InGaPSb (R3m) / r2SCAN (remark: doubtful: two programs disagree under PBEsol; metallic, and in good metals electrons carry most of the heat; the lattice part leaves out scattering by electrons, so may be too high) / mean lattice thermal conductivity at 300 K 10.02 W/(m K) / lattice thermal conductivity across the c axis at 300 K 10.13 W/(m K) / lattice thermal conductivity along the c axis at 300 K 9.806 W/(m K) / mean lattice thermal conductivity at 300 K with a single isotope of each element 10.09 W/(m K)
ZnCdS2 (Pmc2_1, no. 26) / PET-OMat-S (machine-learned potential) / mean lattice thermal conductivity at 300 K 10.51 W/(m K) / mean lattice thermal conductivity at 300 K with a single isotope of each element 11.01 W/(m K)
CuPt-ordered GaInAs2 (R3m, no. 160) / PET-OMAD-S (machine-learned potential) / mean lattice thermal conductivity at 300 K 14.42 W/(m K) / lattice thermal conductivity across the c axis at 300 K 14.82 W/(m K) / lattice thermal conductivity along the c axis at 300 K 13.60 W/(m K) / mean lattice thermal conductivity at 300 K with a single isotope of each element 14.49 W/(m K); vs observed: In0.5Ga0.5As (alloy, F-43m): thermal conductivity 0.05 W/(cm K) (polycrystal, lattice part, minimum of the alloy series)
GaAlO3 (R32) / PET-OMAD-S (machine-learned potential) / mean lattice thermal conductivity at 300 K 13.73 W/(m K) / lattice thermal conductivity across the c axis at 300 K 13.32 W/(m K) / lattice thermal conductivity along the c axis at 300 K 14.56 W/(m K) / mean lattice thermal conductivity at 300 K with a single isotope of each element 13.83 W/(m K)
Sc2MgO4 (Fd-3m, no. 227) / PET-MAD-S 1.6 (machine-learned potential) / mean lattice thermal conductivity at 300 K 23.69 W/(m K) / mean lattice thermal conductivity at 300 K with a single isotope of each element 23.91 W/(m K)
AgScSe2 (P-3m1, no. 164), external pressure of 3 GPa / PET-OMAD-S (machine-learned potential) / mean lattice thermal conductivity at 300 K 1.429 W/(m K) / lattice thermal conductivity across the c axis at 300 K 1.534 W/(m K) / lattice thermal conductivity along the c axis at 300 K 1.220 W/(m K) / mean lattice thermal conductivity at 300 K with a single isotope of each element 1.433 W/(m K)
SnSi7 (Amm2, no. 38) / PET-MAD-S 1.6 (machine-learned potential) / mean lattice thermal conductivity at 300 K 45.74 W/(m K) / mean lattice thermal conductivity at 300 K with a single isotope of each element 50.53 W/(m K)
Hg4CdS5 (Imm2, no. 44) / PBEsol (remark: doubtful) / mean lattice thermal conductivity at 300 K 1.129 W/(m K) / mean lattice thermal conductivity at 300 K with a single isotope of each element 1.133 W/(m K)